DFT results

rev-vdW-DF2 predicts that Na2MgHgF6 (R3) has an E_f of -2.6 eV per atom.
LDA gives monoclinic Ga3AlSb3As (#6) an E_f of -0.2 eV per atom.
OFR2 gives rhombohedral scandia (#167) (remark: doubtful: it includes the strain energy of another functional's geometry) an E_f of -3.6 eV per atom. In the lab, Sc2O3 (Ia-3) shows a formation enthalpy of -1906.7 kJ/mol (298 K).
SevenNet-0+D3(BJ) (machine-learned potential) gives tetragonal RbNaCdSe2 (#119) an E_f of -1.0 eV per atom.
r²SCAN predicts that trigonal InGa5N6 (#157) has an E_f of -0.5 eV per atom.
LDA gives rhombohedral InAl7As5P3 (#160) (remark: doubtful: it includes the strain energy of another functional's geometry) an E_f of -0.5 eV per atom.
LDA gives HfAl2Mn3 (P4/mmm) (remark: doubtful: it relaxed to a cell whose proportions differ from the given one's by over 8%) an E_f of -0.2 eV per atom.
optB88-vdW predicts that orthorhombic HfZrTa2N4 (#25) has an E_f of -1.8 eV per atom.
optPBE-vdW predicts that rhombohedral InGa6N7 (#160) (remark: doubtful: it includes the strain energy of another functional's geometry) has an E_f of -0.4 eV per atom.
r²SCAN+D3(BJ)-ATM gives tetragonal Zr4AgAl3 (#139) an E_f of -0.4 eV per atom.
GGA-PBEsol predicts that orthorhombic Ga2AlSb2As (#44) has an E_f of -0.2 eV per atom.
SevenNet-0+D3(BJ) (machine-learned potential) predicts that RbLiS (P4/nmm) has an E_f of -1.3 eV per atom.
GGA-PBEsol gives trigonal Mo2SnS6 (#164) (remark: doubtful: it includes the strain energy of another functional's geometry) an E_f of -0.5 eV per atom.
r²SCAN+SOC gives orthorhombic V2MoSi (#40) an E_f of -0.5 eV per atom.
AM05 predicts that triclinic Mg2AsP7 (#1) has an E_f of -0.3 eV per atom.
GGA-PBEsol gives tetragonal YCuGa5 (#123) an E_f of -0.4 eV per atom.